Simulation summary

1. amorphous Ga-Zn-O with Ga:Zn = 1:1, O atom (neighbours Ga at 1.85 Å (which has 4 O), Zn at 1.89 Å (4 O), Zn at 1.98 Å (4 O), Ga at 2.17 Å (5 O); 2.5 Å from the defect) at interstitial H (charge -1; as H on metal; nearest metals Ga at 1.6 Å, Zn at 2.2 Å, Ga at 2.5 Å, Zn at 2.9 Å and Zn at 3.0 Å): LAK on r2SCAN geometries (remark: such values missed their lab check; a learned potential made the glass; usually not the lowest form at this charge) electric quadrupole coupling constant C_Q of the O-17 nucleus -1.99 MHz, EFG asymmetry parameter η 0.60
2. a-InGaZnO (In:Ga:Zn = 5:1:6), O atom (bonded to 3 In and 1 Zn; 3.23 Å from the defect) at an O vacancy holding one H (charge -1; as H on metal; the missing O was bonded to 4 Zn; nearest metals Zn at 1.8 Å, Zn at 1.9 Å, Zn at 2.1 Å, Zn at 2.1 Å and Ga at 3.5 Å): r²SCAN (remark: such values missed their lab check; a learned potential made the glass; it may ionize in a larger cell; metals trap two of the electrons, and in HSE06 such forms are almost never as stable as charge +1; the sign means little, as η is near 1) electric quadrupole coupling constant C_Q of the O-17 nucleus 1.51 MHz, EFG asymmetry parameter η 0.91
3. a-InGaZnO (In:Ga:Zn = 2:3:1), O atom (bonded to 1 In, 1 Ga and 1 Zn at 1.84 to 2.04 Å), sample 7, generated by quenching, no defect introduced: r2SCAN with semicore states (remark: such values missed their lab check; a learned potential made the glass) electric quadrupole coupling constant C_Q of the O-17 nucleus 4.55 MHz
4. amorphous In-Ga-O with In:Ga = 1:5, O atom (bonded to 1 In and 2 Ga; 2.56 Å from the defect) at an O vacancy (charge 0; the missing O was bonded to 1 In and 2 Ga; nearest metals Ga at 1.3 Å, Ga at 1.4 Å, In at 2.6 Å, Ga at 3.3 Å and In at 3.7 Å): r²SCAN (remark: such values missed their lab check; a learned potential made the glass) electric quadrupole coupling constant C_Q of the O-17 nucleus 5.85 MHz, EFG asymmetry parameter η 0.79
5. amorphous In-Ga-O with In:Ga = 1:2, O atom (bonded to 3 Ga; 3.68 Å from the defect) at interstitial H (charge -1; as a hydroxyl; nearest metals Ga at 2.5 Å, In at 2.7 Å, Ga at 2.8 Å, Ga at 3.0 Å and In at 3.1 Å): r²SCAN (remark: such values missed their lab check; a learned potential made the glass; metals trap two of the electrons, and in HSE06 such forms are almost never as stable as charge +1) electric quadrupole coupling constant C_Q of the O-17 nucleus 5.98 MHz, EFG asymmetry parameter η 0.26
6. amorphous Ga-Zn-O with Ga:Zn = 2:1, O atom (bonded to 1 Ga and 2 Zn; 3.44 Å from the defect) at an O vacancy (charge 0; the missing O was bonded to 2 Ga and 1 Zn; nearest metals Ga at 1.6 Å, Zn at 1.8 Å, Ga at 2.3 Å, Ga at 2.5 Å and Zn at 3.4 Å): r²SCAN (remark: such values missed their lab check; a learned potential made the glass) electric quadrupole coupling constant C_Q of the O-17 nucleus 4.54 MHz, EFG asymmetry parameter η 0.79
7. amorphous In-Ga-O with In:Ga = 2:1, O atom (bonded to 2 In and 2 Ga at 1.98 to 2.19 Å), sample 4, generated by quenching, no defect introduced: LAK on r2SCAN geometries (remark: such values missed their lab check; a learned potential made the glass) electric quadrupole coupling constant C_Q of the O-17 nucleus 1.72 MHz
8. a-InGaZnO (In:Ga:Zn = 1:3:6), O atom (of a hydroxyl; neighbours Ga at 1.89 Å (which has 4 O), Zn at 2.10 Å (5 O), Zn at 2.21 Å (4 O); H at 0.977 Å; 0.98 Å from the defect) at interstitial H (charge +1; as a hydroxyl; nearest metals Zn at 2.3 Å, Ga at 2.5 Å, Ga at 2.6 Å, Zn at 2.7 Å and Ga at 3.1 Å): LAK on r2SCAN geometries (remark: such values missed their lab check; a learned potential made the glass) electric quadrupole coupling constant C_Q of the O-17 nucleus -6.02 MHz, EFG asymmetry parameter η 0.33